According to HSE, an O vacancy with added S near the interface of amorphous HfO2 on amorphous In2O3 (2.0 Å into the amorphous HfO2 from interface 1) (remark: one site in one model; includes a wider rearrangement of the stack; this method missed its lab check) has a transition level above valence band of amorphous In2O3 (+4/+2) of 1.90 eV.